BaPd2Sb2 (I4/mmm), r2SCAN structure | LAK + Boltzmann transport with a constant mean free path (remark: not checked against measurements; without dispersion, so weakly bound layers or chains may lie too far apart) | transverse orbital magnetoresistance Δρ/ρ at Bλ = 100 T nm (averaged over three axes): 0.73 % | transverse orbital magnetoresistance Δρ/ρ at Bλ = 1000 T nm (averaged over three axes): 24 % | longitudinal orbital MR ratio [ρ(B) − ρ(0)]/ρ(0) at Bℓ = 100 T nm, three-axis mean: 0.19 % | longitudinal orbital MR ratio [ρ(B) − ρ(0)]/ρ(0) at Bℓ = 1000 T nm, three-axis mean: 7.5 %
1T-TiTe2 (P-3m1), r2SCAN structure | LAK + Boltzmann transport with a constant mean free path (remark: not checked against measurements; without dispersion, so weakly bound layers or chains may lie too far apart; the lattice has imaginary phonons at 295 K in one or more functionals) | transverse orbital magnetoresistance Δρ/ρ at Bλ = 100 T nm (averaged over three axes): 1.2 % | transverse orbital magnetoresistance Δρ/ρ at Bλ = 1000 T nm (averaged over three axes): 48 % | longitudinal orbital MR ratio [ρ(B) − ρ(0)]/ρ(0) at Bℓ = 100 T nm, three-axis mean: 0.49 % | longitudinal orbital MR ratio [ρ(B) − ρ(0)]/ρ(0) at Bℓ = 1000 T nm, three-axis mean: 13 %
Pt3Ge2 (Cmcm), r2SCAN structure, axes a < c < b | r²SCAN+SOC + Boltzmann transport with a constant mean free path (remark: not checked against measurements) | transverse orbital magnetoresistance Δρ/ρ at Bλ = 100 T nm (averaged over three axes): 1.5 % | transverse orbital magnetoresistance Δρ/ρ at Bλ = 1000 T nm (averaged over three axes): 45 % | longitudinal orbital MR ratio [ρ(B) − ρ(0)]/ρ(0) at Bℓ = 100 T nm, three-axis mean: 0.83 % | longitudinal orbital MR ratio [ρ(B) − ρ(0)]/ρ(0) at Bℓ = 1000 T nm, three-axis mean: 21 %
AlB2-type YB2 (P6/mmm), r2SCAN structure | PBEsol + Boltzmann transport with a constant mean free path (remark: not checked against measurements) | transverse orbital magnetoresistance Δρ/ρ at Bλ = 100 T nm (averaged over three axes): 0.31 % | transverse orbital magnetoresistance Δρ/ρ at Bλ = 1000 T nm (averaged over three axes): 19 % | longitudinal orbital MR ratio [ρ(B) − ρ(0)]/ρ(0) at Bℓ = 100 T nm, three-axis mean: 0.10 % | longitudinal orbital MR ratio [ρ(B) − ρ(0)]/ρ(0) at Bℓ = 1000 T nm, three-axis mean: 6.7 %
LaAl4 (I4/mmm), r2SCAN structure | r²SCAN + Boltzmann transport with a constant mean free path (remark: not checked against measurements) | transverse orbital magnetoresistance Δρ/ρ at Bλ = 100 T nm (averaged over three axes): 1.7 % | transverse orbital magnetoresistance Δρ/ρ at Bλ = 1000 T nm (averaged over three axes): 37 % | longitudinal orbital MR ratio [ρ(B) − ρ(0)]/ρ(0) at Bℓ = 100 T nm, three-axis mean: 0.69 % | longitudinal orbital MR ratio [ρ(B) − ρ(0)]/ρ(0) at Bℓ = 1000 T nm, three-axis mean: 14 %
Y3In5 (Cmcm), r2SCAN structure, axes b < a < c | PBEsol + Boltzmann transport with a constant mean free path (remark: not checked against measurements) | transverse orbital magnetoresistance Δρ/ρ at Bλ = 100 T nm (averaged over three axes): 4.1 % | transverse orbital magnetoresistance Δρ/ρ at Bλ = 1000 T nm (averaged over three axes): 74 % | longitudinal orbital MR ratio [ρ(B) − ρ(0)]/ρ(0) at Bℓ = 100 T nm, three-axis mean: 1.7 % | longitudinal orbital MR ratio [ρ(B) − ρ(0)]/ρ(0) at Bℓ = 1000 T nm, three-axis mean: 20 %
HfCuGe2 (P4/nmm), r2SCAN structure | r²SCAN + Boltzmann transport with a constant mean free path (remark: not checked against measurements) | transverse orbital magnetoresistance Δρ/ρ at Bλ = 100 T nm (averaged over three axes): 2.0 % | transverse orbital magnetoresistance Δρ/ρ at Bλ = 1000 T nm (averaged over three axes): 56 % | longitudinal orbital MR ratio [ρ(B) − ρ(0)]/ρ(0) at Bℓ = 100 T nm, three-axis mean: 1.3 % | longitudinal orbital MR ratio [ρ(B) − ρ(0)]/ρ(0) at Bℓ = 1000 T nm, three-axis mean: 30 %
Chevrel phase LuMo6S8, r2SCAN structure | r²SCAN+SOC + Boltzmann transport with a constant mean free path (remark: not checked against measurements) | transverse orbital magnetoresistance Δρ/ρ at Bλ = 100 T nm (averaged over three axes): 0.99 % | transverse orbital magnetoresistance Δρ/ρ at Bλ = 1000 T nm (averaged over three axes): 27 % | longitudinal orbital MR ratio [ρ(B) − ρ(0)]/ρ(0) at Bℓ = 100 T nm, three-axis mean: 0.39 % | longitudinal orbital MR ratio [ρ(B) − ρ(0)]/ρ(0) at Bℓ = 1000 T nm, three-axis mean: 15 %